First-principles data

At the HSE level, InMo4O6 (P4/mbm) shows a theoretical band gap Eg of 0.00 eV.
At the HSE level, K2LiCeCl6 (P2_1/c) shows a theoretical band gap Eg of 4.85 eV.
According to r²SCAN, Ca3NiPd2Pt6 (R-3m) has a theoretical band gap Eg of 0.00 eV.
At the HSE level, LiMg2HgF8 (Cmmm) shows a theoretical band gap Eg of 1.70 eV.
According to HSE, KZn2(HPO4)(PO4) (P-1) has a theoretical band gap Eg of 6.02 eV.
According to HSE, Ba2TmAg5S6 (C2/m) (remark: 4f levels left out) has a theoretical band gap Eg of 2.28 eV.
At the r²SCAN level, CaIrZnGe2 (I-4m2) shows a theoretical band gap Eg of 0.00 eV.
According to HSE, InSnBi (F-43m) has a theoretical band gap Eg of 0.00 eV.
According to HSE, BeInF5 (C2/c) has a theoretical band gap Eg of 7.59 eV.
According to r²SCAN, Ca2CuIn8 (P4/mmm) has a theoretical band gap Eg of 0.00 eV.
At the r²SCAN level, HfMoAs4 (Cm) shows a theoretical band gap Eg of 0.00 eV.
At the HSE level, Cr2RhWO8 (Cmmm) shows a theoretical band gap Eg of 1.20 eV.
According to r²SCAN+rVV10, K3NaHf2Se6 (C2/m) has a theoretical band gap Eg of 2.11 eV.
At the HSE level, CsNb4Br11 (Pmma) shows a theoretical band gap Eg of 1.09 eV.
According to r²SCAN+rVV10, Rb2PbBr6 (Fm-3m) has a theoretical band gap Eg of 0.36 eV.
At the r²SCAN level, RhPdCuGa (F-43m) shows a theoretical band gap Eg of 0.00 eV.
According to HSE, Ba3Ta2N5F2 (I4/mmm) has a theoretical band gap Eg of 0.00 eV.
In the lab, CaO (Fm-3m) shows a band gap of 7.0 eV. According to HSE, CaO (P63/mmc) has a theoretical band gap Eg of 4.58 eV.
According to HSE, ZnPuCl6 (P-31m) has a theoretical band gap Eg of 2.65 eV.
According to HSE, Na3PaU2Te6 (C2/m) has a theoretical band gap Eg of 0.00 eV.
At the HSE level, RbLi6SbO6 (R-3m) shows a theoretical band gap Eg of 5.21 eV.
At the r²SCAN+rVV10 level, RaGa2Se4 (Cccm) shows a theoretical band gap Eg of 2.26 eV.
According to HSE, Mg2B2O5 (P2_1/c) has a theoretical band gap Eg of 7.21 eV.
At the r²SCAN level, AmBO3 (Pnma) shows a theoretical band gap Eg of 0.76 eV.